Simulation summary

Calculations on CuNiFe$_2$N (space group P4/mmm) with DFT (r2SCAN) yield an average volume per atom of 11 A^3/atom.
With DFT (r2SCAN), we obtain for KCd4V3O12 (space group Cc) a mean net atomic charge of K from Bader analysis of 0.87 e, a mean net atomic charge of Cd from Bader analysis of 1.40 e, a mean net atomic charge of V from Bader analysis of 2.26 e and a mean net atomic charge of O from Bader analysis of -1.10 e.